Simulation summary

AlN in P6₃mc, ordered alloy with phosphorus at a site fraction x = 1/8 on the nitrogen sublattice, wurtzite structure, neutral Al8N7P cell of symmetry P3m1, in shear on (10-10) along [-12-10], other stresses relaxed by DFT-r2SCAN → bond distance r_Al–N (bond with the largest elongation, shear strain 0%) 1.950 Å, bond distance r_Al–N (bond with the largest elongation, shear strain 1.4%) 1.954 Å, bond distance r_Al–N (bond with the largest elongation, shear strain 3.5%) 1.960 Å, bond distance r_Al–N (bond with the largest elongation, shear strain 7%) 1.973 Å, bond distance r_Al–N (bond with the largest elongation, shear strain 10.5%) 1.988 Å, bond distance r_Al–N (bond with the largest elongation, shear strain 14%) 2.007 Å